{"formula": "monoclinic Cu₂ZrSSeTe", "sg": "C2/m", "case": "(001)-oriented surface, t_film = 21.1 Å", "xc": "HSEsol", "calculated energy gap [eV]": 1.0}
{"formula": "tetragonal intermetallic BaSrMg₂Bi₄", "sg": "I4mm", "case": "(100)-oriented surface, t_film = 11.6 Å", "xc": "PBEsol+D3(BJ)", "vacuum work function [eV]": 3.3}